Mg on Ga's site next to Mn on Ga's site in wurtzite GaN (space group P63mc) (charge 0, spin 3/2, about Cs symmetry, nucleus: Mn with 4 N at 1.81 to 1.94 Å, part of the defect and with the most spin) was studied in r2SCAN on HSE06 geometries (remark: transition-metal guests' couplings missed their lab check; the orbital term is left out, and may be large), where its A_iso(⁵⁵Mn) equals -67.3 MHz and its uniaxial hyperfine parameter b of manganese-55 (defined by A∥ = a + 2b) equals -36.8 MHz.
Within LAK on r2SCAN geometries, an In atom (bonded to 6 O; 3.12 Å from the defect) at an O vacancy holding one H (charge +1; as H on metal; the missing O was bonded to 3 In; nearest metals In at 2.1 Å, In at 2.2 Å, In at 2.3 Å, In at 3.1 Å and In at 3.2 Å) in amorphous In2O3 (remark: such values missed their lab check, which had only other elements; a learned potential made the glass) is found to have a C_Q (e²qQ/h) of ¹¹⁵In of -121 MHz.